Compound & System & Theory & Remark & Result \\
\hline
an O vacancy near the interface of amorphous Al2O3 on amorphous SiO2 & 1.2 Å into the amorphous Al2O3 from interface 1, total charge 0, reaction: the O vacancy + H2 → 2 H on its cations & r2SCAN+rVV10 & one path at one site in one model; not checked against measurements & EIS − E(site⁰) − E(H2, gas) 1.17 eV; TS energy referenced to the separated reactants, neutral site and gas-phase H2 1.42 eV; ΔEFS vs. neutral site + H2(g) -1.27 eV \\
cubic In2O3 & point defect N_i & HSE & a lower state may be missing; a further charge may be stable; this method missed its lab check & maximum stable charge state 3 e; lowest value of q among the stable charge states 0.00 e \\
substoichiometric polar Pca2_1 Hf0.5Zr0.5O2 with uncompensated oxygen vacancies occupying 1.56% of the O sublattice & coherent with the (001) plane of the polar phase at -2% biaxial strain, in its own most stable orientation, one SQS supercell (Hf16Zr16O63) & HSE06 on r2SCAN+rVV10 geometries & not checked against measurements & energy above the polar Pca2_1 film -25.6 meV per formula unit \\
silanol-terminated alpha-quartz SiO2(0001) (9.7 OH nm⁻², all geminal) & ordered monolayer of the aminosilane C14H16F17NSi (O-H* + R-SiMe2(NMe2) → O-SiMe2R* + HNMe2, R = 1H,1H,2H,2H-perfluorodecyl), 3.25 molecules/nm², 2 per cell & r2SCAN+rVV10 on rev-vdW-DF2 geometries & not checked against measurements & average reaction energy per adsorbate (uncoated surface and gas as reference, negative = favourable) -0.52 eV \\